Simulation summary

| Formula | Space group | Method | Result |
|---|---|---|---|
| trigonal MnScPaO6 | P312, No. 149 | r2SCAN+U | electron effective mass mn* (density of states) 13 mₑ; conduction-band effective DOS at 300 K 1.1e+21 per cm³; energy separation to the next conduction band of the same spin 0.03 eV; hole effective mass 2.3 mₑ; mdh* 2.3 mₑ; 300 K effective density of valence-band states NV 8.8e+19 per cm³ |
| monoclinic Tl2ThI2Br4 | C2/m, No. 12 | r2SCAN+rVV10 | electron effective mass mn* (density of states) 2.2 mₑ; conduction-band effective DOS at 300 K 8.1e+19 per cm³; spacing of the two lowest CBs 0.06 eV; hole effective mass 2.3 mₑ; mdh* 6.2 mₑ; 300 K effective density of valence-band states NV 3.9e+20 per cm³ |
| tetragonal ordered AgI0.25Br0.75 | I-42m, No. 121 | r2SCAN+rVV10 | electron effective mass mn* (density of states) 0.23 mₑ; conduction-band effective DOS at 300 K 2.7e+18 per cm³; spacing of the two lowest CBs 2.73 eV; hole effective mass 1.1 mₑ; mdh* 2.5 mₑ; 300 K effective density of valence-band states NV 9.7e+19 per cm³ |
| triclinic NaHg2GaCl4 | P1, No. 1 | r2SCAN+rVV10 | electron effective mass mn* (density of states) 0.80 mₑ; conduction-band effective DOS at 300 K 1.8e+19 per cm³; spacing of the two lowest CBs 0.71 eV; hole effective mass 0.66 mₑ; mdh* 2.0 mₑ; 300 K effective density of valence-band states NV 7.1e+19 per cm³ |
| monoclinic CsGaBr3 | P21/c, No. 14 | r2SCAN+rVV10 | electron effective mass mn* (density of states) 3.7 mₑ; conduction-band effective DOS at 300 K 1.8e+20 per cm³; spacing of the two lowest CBs 0.00 eV; hole effective mass 4.4 mₑ; mdh* 9.7 mₑ; 300 K effective density of valence-band states NV 7.5e+20 per cm³ |
| tetragonal AgBeCl4 | I-4, No. 82 | r2SCAN+rVV10 | electron effective mass mn* (density of states) 5.2 mₑ; conduction-band effective DOS at 300 K 3e+20 per cm³; energy separation to the next conduction band of the same spin 4.27 eV; hole effective mass 7.1 mₑ; mdh* 7.4 mₑ; 300 K effective density of valence-band states NV 5.1e+20 per cm³ |
| trigonal SrSnIrO6 | P-31c, No. 163 | DFT (r2SCAN) | electron effective mass mn* (density of states) 2.7 mₑ; conduction-band effective DOS at 300 K 1.1e+20 per cm³; energy separation to the next conduction band of the same spin 0.00 eV; hole effective mass 2.9 mₑ; mdh* 4.5 mₑ; 300 K effective density of valence-band states NV 2.4e+20 per cm³ |
| Li2RuF6 | P42/mnm | DFT (r2SCAN) | electron effective mass mn* (density of states) 22 mₑ; conduction-band effective DOS at 300 K 2.6e+21 per cm³; energy separation to the next conduction band of the same spin 0.00 eV; mdh* 23 mₑ; 300 K effective density of valence-band states NV 2.8e+21 per cm³; energy separation to the next valence band of the same spin 0.00 eV |
| Hg2Br3F | C2/m | r2SCAN+rVV10 | electron effective mass mn* (density of states) 0.42 mₑ; conduction-band effective DOS at 300 K 6.8e+18 per cm³; spacing of the two lowest CBs 0.72 eV; hole effective mass 2.6 mₑ; mdh* 4.2 mₑ; 300 K effective density of valence-band states NV 2.2e+20 per cm³ |
| tetragonal NaLaRhH5 | P4/nmm, No. 129 | DFT (r2SCAN) | electron effective mass mn* (density of states) 2.9 mₑ; conduction-band effective DOS at 300 K 1.3e+20 per cm³; spacing of the two lowest CBs 0.00 eV; hole effective mass 1.1 mₑ; mdh* 1.7 mₑ; 300 K effective density of valence-band states NV 5.6e+19 per cm³ |
| orthorhombic RaMg2Se3 | Immm, No. 71 | r2SCAN+rVV10 | electron effective mass mn* (density of states) 0.42 mₑ; conduction-band effective DOS at 300 K 6.8e+18 per cm³; spacing of the two lowest CBs 0.58 eV; hole effective mass 0.48 mₑ; mdh* 0.55 mₑ; 300 K effective density of valence-band states NV 1e+19 per cm³ |
| rhombohedral Gd6PoO12 | R-3, No. 148 | DFT (r2SCAN) | electron effective mass mn* (density of states) 1.2 mₑ; conduction-band effective DOS at 300 K 3.3e+19 per cm³; energy separation to the next conduction band of the same spin 3.08 eV; hole effective mass 5.5 mₑ; mdh* 15 mₑ; 300 K effective density of valence-band states NV 1.5e+21 per cm³ |
| Ga4Sb3As | P-43m | r2SCAN+rVV10 | electron effective mass mn* (density of states) 0.14 mₑ; conduction-band effective DOS at 300 K 1.2e+18 per cm³; spacing of the two lowest CBs 0.84 eV; hole effective mass 0.29 mₑ; mdh* 0.97 mₑ; 300 K effective density of valence-band states NV 2.4e+19 per cm³ |
| monoclinic Sm2TmIn3Se6 | C2/m, No. 12 | r2SCAN+rVV10 | electron effective mass mn* (density of states) 2.7 mₑ; conduction-band effective DOS at 300 K 1.1e+20 per cm³; spacing of the two lowest CBs 0.18 eV; hole effective mass 0.23 mₑ; mdh* 0.25 mₑ; 300 K effective density of valence-band states NV 3.1e+18 per cm³ |
| cubic magnesium hexafluorozirconate | - | DFT (r2SCAN) | electron effective mass mn* (density of states) 27 mₑ; conduction-band effective DOS at 300 K 3.5e+21 per cm³; spacing of the two lowest CBs 0.00 eV; hole effective mass 3.9 mₑ; mdh* 18 mₑ; 300 K effective density of valence-band states NV 1.8e+21 per cm³ |
| triclinic K4Eu2UGe4O16 | P-1, No. 2 | DFT (r2SCAN) | electron effective mass mn* (density of states) 14 mₑ; conduction-band effective DOS at 300 K 1.4e+21 per cm³; energy separation to the next conduction band of the same spin 0.00 eV; separation between Ec↑ and Ec↓ 1.24 eV; hole effective mass 16 mₑ; mdh* 7.1 mₑ |
| triclinic FeGe4P4 | P1, No. 1 | DFT (r2SCAN) | electron effective mass mn* (density of states) 0.90 mₑ; conduction-band effective DOS at 300 K 2.1e+19 per cm³; spacing of the two lowest CBs 0.09 eV; hole effective mass 2.0 mₑ; mdh* 3.3 mₑ; 300 K effective density of valence-band states NV 1.5e+20 per cm³ |
| hexagonal La3CoAlS7 | P63, No. 173 | DFT (r2SCAN) | electron effective mass mn* (density of states) 9.0 mₑ; conduction-band effective DOS at 300 K 6.7e+20 per cm³; energy separation to the next conduction band of the same spin 0.52 eV; hole effective mass 6.3 mₑ; mdh* 6.0 mₑ; 300 K effective density of valence-band states NV 3.7e+20 per cm³ |
| C2H8N8O6 | P-1 | r2SCAN+rVV10 | electron effective mass mn* (density of states) 15 mₑ; conduction-band effective DOS at 300 K 1.5e+21 per cm³; spacing of the two lowest CBs 0.04 eV; hole effective mass 2.3 mₑ; mdh* 2.8 mₑ; 300 K effective density of valence-band states NV 1.2e+20 per cm³ |
| orthorhombic ordered Rb0.5Li0.5YO2 | Cmcm, No. 63 | DFT (r2SCAN) | electron effective mass mn* (density of states) 0.87 mₑ; conduction-band effective DOS at 300 K 2e+19 per cm³; spacing of the two lowest CBs 0.17 eV; hole effective mass 4.4 mₑ; mdh* 7.6 mₑ; 300 K effective density of valence-band states NV 5.3e+20 per cm³ |
| orthorhombic Ba5In4Te4Se7 | Imm2, No. 44 | r2SCAN+rVV10 | electron effective mass mn* (density of states) 0.25 mₑ; conduction-band effective DOS at 300 K 3.1e+18 per cm³; spacing of the two lowest CBs 0.16 eV; hole effective mass 1.1 mₑ; mdh* 1.5 mₑ; 300 K effective density of valence-band states NV 4.6e+19 per cm³ |
| monoclinic Li2CoCrS4 | C2/m, No. 12 | DFT (r2SCAN) | electron effective mass mn* (density of states) 2.2 mₑ; conduction-band effective DOS at 300 K 8e+19 per cm³; energy separation to the next conduction band of the same spin 0.00 eV; hole effective mass 3.1 mₑ; mdh* 7.8 mₑ; 300 K effective density of valence-band states NV 5.4e+20 per cm³ |
| alpha-MnCl2·4H2O | - | r2SCAN+U+rVV10 | electron effective mass mn* (density of states) 0.43 mₑ; conduction-band effective DOS at 300 K 7e+18 per cm³; energy separation to the next conduction band of the same spin 0.75 eV; mdh* 23 mₑ; 300 K effective density of valence-band states NV 2.8e+21 per cm³; energy separation to the next valence band of the same spin 0.00 eV |
| cubic WFeGe | F-43m, No. 216 | DFT (r2SCAN) | electron effective mass mn* (density of states) 0.44 mₑ; conduction-band effective DOS at 300 K 7.2e+18 per cm³; spacing of the two lowest CBs 1.08 eV; hole effective mass 0.96 mₑ; mdh* 4.1 mₑ; 300 K effective density of valence-band states NV 2.1e+20 per cm³ |
| Na(CH4ON2)Cl·H2O | C2 | r2SCAN+rVV10 | electron effective mass mn* (density of states) 0.58 mₑ; conduction-band effective DOS at 300 K 1.1e+19 per cm³; spacing of the two lowest CBs 1.11 eV; hole effective mass 5.3 mₑ; mdh* 9.2 mₑ; 300 K effective density of valence-band states NV 7e+20 per cm³ |
| NaH3Se2O6 | P21/c | DFT (r2SCAN) | electron effective mass mn* (density of states) 2.8 mₑ; conduction-band effective DOS at 300 K 1.2e+20 per cm³; spacing of the two lowest CBs 0.17 eV; hole effective mass 5.1 mₑ; mdh* 9.7 mₑ; 300 K effective density of valence-band states NV 7.6e+20 per cm³ |
| monoclinic Rb2CdPuSe4 | P2/m, No. 10 | r2SCAN+rVV10 | electron effective mass mn* (density of states) 10 mₑ; conduction-band effective DOS at 300 K 7.9e+20 per cm³; energy separation to the next conduction band of the same spin 0.00 eV; hole effective mass 2.5 mₑ; mdh* 5.8 mₑ; 300 K effective density of valence-band states NV 3.5e+20 per cm³ |
| monoclinic Ca3ThZr2N6 | C2/m, No. 12 | DFT (r2SCAN) | electron effective mass mn* (density of states) 0.63 mₑ; conduction-band effective DOS at 300 K 1.3e+19 per cm³; spacing of the two lowest CBs 1.04 eV; hole effective mass 1.0 mₑ; mdh* 1.4 mₑ; 300 K effective density of valence-band states NV 4.1e+19 per cm³ |
| C11H12O5N2 | P1 | r2SCAN+rVV10 | electron effective mass mn* (density of states) 15 mₑ; conduction-band effective DOS at 300 K 1.5e+21 per cm³; spacing of the two lowest CBs 1.59 eV; hole effective mass 9.8 mₑ; mdh* 8.4 mₑ; 300 K effective density of valence-band states NV 6.1e+20 per cm³ |
| Rb3Y3TiS8 | R-3m | r2SCAN+rVV10 | electron effective mass mn* (density of states) 1.7 mₑ; conduction-band effective DOS at 300 K 5.7e+19 per cm³; spacing of the two lowest CBs 0.06 eV; hole effective mass 0.86 mₑ; mdh* 2.0 mₑ; 300 K effective density of valence-band states NV 7.3e+19 per cm³ |
| monoclinic BaAs2 | Pc, No. 7 | r2SCAN+rVV10 | electron effective mass mn* (density of states) 0.79 mₑ; conduction-band effective DOS at 300 K 1.8e+19 per cm³; spacing of the two lowest CBs 0.37 eV; hole effective mass 1.6 mₑ; mdh* 3.0 mₑ; 300 K effective density of valence-band states NV 1.3e+20 per cm³ |
| Tm3Au3Sb4 | I-43d | DFT (r2SCAN) | electron effective mass mn* (density of states) 0.48 mₑ; conduction-band effective DOS at 300 K 8.4e+18 per cm³; spacing of the two lowest CBs 0.00 eV; hole effective mass 0.86 mₑ; mdh* 4.1 mₑ; 300 K effective density of valence-band states NV 2.1e+20 per cm³ |